formula, symmetry, functional, result
CsTb₇Ni₄Cu₁₂Si₁₄Bi₂, P4/mmm, r2SCAN, bulk modulus 87 GPa
Cu₂S, P2₁, r2SCAN, net magnetic moment 0.00 μB per atom
ScZrW2MoC5, Pm, r2SCAN, lowest plasma frequency of any direction 1.32 eV; highest plasma frequency of any direction 3.59 eV; plasma frequency along a 3.54 eV; plasma frequency along b 3.59 eV; plasma frequency along c 1.32 eV; root-mean-square Fermi velocity 3.20 10⁵ m/s
Zr₃Zn₃N, Fd3̄m, r2SCAN, volume 15.7 Å³ per atom
Y4As2Se3, P-3m1, r2SCAN+D4, net magnetic moment 0.00 μB per atom
Pt₃Cd₇, I4/mmm, r2SCAN, volume 22.2 Å³ per atom
ordered Mg₅.₇₅Zn₀.₂₅SbAsN₂, Amm2, r2SCAN, calculated band gap 1.32 eV
Cu3CdPd12S7, R3m, r2SCAN, bulk modulus 127 GPa